{"compound": "CsSnBO3", "space_group": "P213", "method": "DFT (r2SCAN)", "first-order pressure coefficient of the electronic gap [meV/GPa]": 18.7, "computed volume deformation potential of the band gap a_V [eV]": -0.44, "bulk modulus under hydrostatic loading [GPa]": 23.7}